Calculated properties

Q: What does PBE0-D3(BJ)//ωB97X-D3(BJ) give for the ligand-exchange pathway from TaI5 + Al(CH3)2Cl to TaClI4 + Al(CH3)2I in the gas phase (remark: not checked against measurements)?
A: The heat of reaction ΔH at 298 K is -2.4 kJ/mol.

Q: What does HSE06 (relaxed in HSE06) give for substitutional Cl at the O site in a-InGaZnO with In:Ga:Zn = 2:2:1 (remark: a learned potential made the glass; not checked against measurements; some of its traps are shallow in r2SCAN, and may ionise in a larger cell)?
A: The spread (1σ) of the +1/-1 defect transition level over sites is 0.25 eV.